Calculated properties

## Mn4GaC2As [P-6m2], (11-20) surface, 4.4 Å film
hybrid DFT (HSE06) results
density of states within about 0.2 eV of the Fermi level: 0.263 states/eV per atom
spin polarisation near the Fermi level: 7.58 %
largest spin moment on one atom: 3.201 μB

## Mo₃Ag [Cmmm, orthorhombic], (010) face, 8.7 Å thick
hybrid DFT (HSE06) results
density of states within about 0.2 eV of the Fermi level: 0.596 states/eV per atom

## ZrNb2C3 [Immm], (010) surface, 9.0 Å film
v2-sregTM results
density of states within about 0.2 eV of the Fermi level: 0.243 states/eV per atom

## YSc₂Ni₃ [P4/mmm, tetragonal], (110) face, 9.0 Å thick
hybrid DFT (HSE06) results
density of states within about 0.2 eV of the Fermi level: 0.450 states/eV per atom

## TiMoSe₄ [Cm, monoclinic], 2D sheet, 3-layer-thick film
r2SCAN+D3(BJ)-ATM results
density of states within about 0.2 eV of the Fermi level: 0.527 states/eV per atom

## Ti₄W [P2₁/m, monoclinic], (001) face, 20.7 Å thick
r2SCAN+SOC results
density of states within about 0.2 eV of the Fermi level: 1.310 states/eV per atom

## Ta3Ag2 [I4/mmm], (110) surface, 9.5 Å film
hybrid DFT (HSE06) results
density of states within about 0.2 eV of the Fermi level: 0.503 states/eV per atom

## BaPtAuBiSb [P2₁/m, monoclinic], (010) face, 9.6 Å thick
DFT (r2SCAN) results
density of states within about 0.2 eV of the Fermi level: 0.385 states/eV per atom

## SrAl₂ [P6/mmm, hexagonal], (112̄0) face, 11.6 Å thick
DFT-PBEsol results
density of states within about 0.2 eV of the Fermi level: 0.802 states/eV per atom

## Sr₆RhSb₂ [P6̄2m, hexagonal], (101̄0) face, 22.5 Å thick
hybrid DFT (HSE06) results
density of states within about 0.2 eV of the Fermi level: 0.463 states/eV per atom

## CaZn₂Bi₂ [P3̄m1, trigonal]
r2SCAN+SOC results
density of states within about 0.2 eV of the Fermi level: 0.076 states/eV per atom

## Ba₃SnN [P6₃/mmc, hexagonal], (112̄0) face, 11.3 Å thick
hybrid DFT (HSE06) results
density of states within about 0.2 eV of the Fermi level: 0.590 states/eV per atom